DFT results

compound & system & method & shortest nonbonded distance from adsorbate Ga to surface N [Å] \\
\hline
GaMe3 adsorbed on a free monolayer of h-BN & not dissociated, surface concentration 0.74E14 cm-2 & r²SCAN+rVV10 & 2.90 \\